First-principles data

crystal & space group & system & theory & remark & result \\
\hline
Na6Sn2(BO3)4(SO4) & Fd-3 & (311) surface & r2SCAN & perhaps lowered by a distortion & γ$_{surf}$ 1.1 J/m^2 \\
AuBN$_{2}$Pd$_{2}$Ti$_{3}$ & P2/m & - & r2SCAN & - & magnetic moment 0.0 μB/atom \\
BaO$_{4}$SrZr & P-42$_{1}$m & - & HSE06 & - & theoretical minimum direct band gap 4.87 eV; theoretical SOC-corrected band gap 4.80 eV \\
Bi2SeS2 & R-3m & - & the study of doping limits (r2SCAN+rVV10, against HSE06's band edges) & - & CBM energy minus n-type Fermi-level pinning energy -0.18 eV; p-type pinning energy relative to the VBM 0.37 eV \\
ordered Ga$_{0.25}$Al$_{0.75}$As$_{0.5}$P$_{0.5}$ & C2 & Si$_\text{P}$ & the study of a defect (r2SCAN, against HSE06's band edges) & - & ΔE$_{f}$ of the defect at midgap under optimal growth conditions for its formation 1.10 eV \\
N$_{23}$Ti$_{21}$ & P4/mmm & - & r2SCAN & - & ΔH$_{f}$ -1.8 eV/atom \\
CaCoMg$_{14}$O$_{16}$ & Pmmm & - & r2SCAN+U & - & shear elastic modulus 123 GPa; elastic modulus 294 GPa \\
Cd$_{7}$Cl$_{12}$F$_{6}$Pb & P312 & - & a fit to the RPA's screening (on r2SCAN's bands) & - & inverse screening length μ 1.30 Å⁻¹ \\
Sm2MgSiO6 & P2_1/c & - & r2SCAN & - & shear elastic modulus 110 GPa; elastic modulus 273 GPa \\
Sc9Al4N6 & C2/m & - & r2SCAN & - & ΔH$_{f}$ -1.5 eV/atom \\
ordered In$_{0.2}$Ga$_{0.8}$N & P3m1 & - & r2SCAN & - & B$_{0}$ 180 GPa \\
Al$_{2}$BRu$_{2}$Y & P4/mmm & (001) face & r2SCAN & - & workfunction 3.0 eV \\
Ge$_{6}$NiSc$_{2}$ & Cmmm & elements: metals & r2SCAN & - & minimum anti-site pair energy 2.22 eV \\
Mg$_{3}$O$_{6}$W & R3 & - & r2SCAN & - & density ρ 5.60 g/cm3; formation energy ΔE$_{cp}$ relative to the most competing phases 19 meV atom⁻¹; cohesive energy 5.77 eV/atom \\
Al$_{13}$Hf$_{2}$NaSiTa$_{2}$ & P4/nmm & - & r2SCAN & - & density ρ 5.82 g/cm3; formation energy ΔE$_{cp}$ relative to the most competing phases 9 meV atom⁻¹; total density of states (TDOS) at E$_{F}$ 0.15 per eV per atom \\
Cs4Pt3O3(TeO3)2 & P31m & - & HSE06 & - & theoretical VBM–CBM gap 2.2 eV \\
Ca$_{5}$Te$_{3}$ & P4/nmm & - & r2SCAN+rVV10, for its lowest face & - & surface energy γ 0.37 J/m^2; work function 2.86 eV \\
Mg$_{5}$O$_{7}$Zn$_{2}$ & R-3m & - & HSE06 & - & volume 9 Å³/atom \\
La$_{2}$PbSb$_{2}$Te$_{3}$ & Cmcm & (010) face & r2SCAN+rVV10 & - & γ$_{surf}$ 0.3 J/m^2 \\
C$_{16}$Nb$_{15}$Tc & Im-3m & temperature: 300 & self-consistent phonons (a learned potential corrected by r2SCAN, on DFT's structure as the potential relaxed it when warm) & - & SCPH lowest static phonon frequency of the superlattice at 300 K with an interatomic potential corrected to the r2SCAN level 64 cm^-1; static frequency of the softest cell-doubling mode at 300 K (SCPH, r2SCAN-corrected potential) 64 cm^-1; static ω(Γ) of the lowest optical branch at T = 300 K (SCPH, ML potential corrected to r2SCAN) 75 cm^-1; degree of anharmonicity at 300 K with zero-point vibrations included (SCPH, ML potential corrected to r2SCAN) 0.26; volume at 300 K from SCPH with an r2SCAN-corrected machine-learned potential 11.28 Å³/atom; vibrational free energy at 300 K from SCPH with an r2SCAN-corrected potential 42.4 meV atom⁻¹ \\
AuGeSc & F-43m & - & r2SCAN & - & density ρ 8.64 g/cm3; formation energy ΔE$_{cp}$ relative to the most competing phases 11 meV atom⁻¹; cohesive energy 4.54 eV/atom \\
BaK$_{2}$SiTe$_{4}$ & I-42m & - & r2SCAN+rVV10 & - & magnetic moment 0.0 μB/atom \\
Pr2PdSnO7 & Imma & - & PBEsol & - & ΔH$_{f}$ -2.2 eV/atom \\
Al$_{2}$LiMn & P4/mmm & (001) face & r2SCAN & - & γ$_{surf}$ 0.9 J/m^2 \\
LiGaVO4 & Imma & - & r2SCAN & - & highest magnetic moment on any atom 0.80 Bohr magnetons; net magnetization 0.00 T; ferromagnetic stabilization energy relative to the lowest competing magnetic order -13 meV per magnetic atom \\
Cs4Ta3Ni3As6 & C222 & - & r2SCAN+rVV10 & - & exfoliation energy per unit area 10.3 meV/Å² \\
Cs3Rb(SO4)Te & Pmc21 & - & HSE06 & - & theoretical minimum direct band gap 3.20 eV; density ρ 3.97 g/cm3; formation energy ΔE$_{cp}$ relative to the most competing phases 8 meV atom⁻¹ \\
HfIn$_{2}$Se$_{3}$ & C2/m & - & r2SCAN+rVV10 & - & ΔH$_{f}$ -0.9 eV/atom \\
Nb$_{2}$PbS$_{4}$Sn & P-3m1 & - & r2SCAN+rVV10 & - & shear elastic modulus 28 GPa; elastic modulus 75 GPa \\
KO$_{3}$SbSn & P2$_{1}$3 & - & r2SCAN & - & volume 23 Å³/atom \\
Ag$_{7}$F$_{4}$Pd & P-3m1 & - & r2SCAN & - & magnetic moment 0.0 μB/atom \\
Ni5PtZn2 & P-4m2 & - & r2SCAN & - & ΔH$_{f}$ -0.2 eV/atom \\